- AlGa2In2Sb5 (space group C2221, #20), +1% (001) biaxial strain: r2SCAN meta-GGA maximum distance from Al to its first-shell neighbors 2.689 Å
- NaK2GeOF5 (space group I4mm, #107), +2.25% (110) biaxial strain, out-of-plane dimension fixed: r2SCAN meta-GGA hole effective mass mh* harmonically averaged over directions 2.853 m₀, strain energy Es 3.473 meV/atom, average in-plane stress (σxx + σyy)/2 (tensile > 0) 2.177 GPa
- Pt2CoFe3 (space group P2/m, #10), -3.6% (010) biaxial strain, out-of-plane dimension fixed: r2SCAN meta-GGA density of states within about 0.2 eV of the Fermi energy 0.389 states/eV per atom, DOS spin polarization near EF -37.24 %, maximum local spin moment 3.007 μB
- Ru3Nb3Ge2Si (space group P31m, #157): r2SCAN meta-GGA (remark: doubtful: it includes the strain energy of another functional's geometry) E_f -0.56 eV atom⁻¹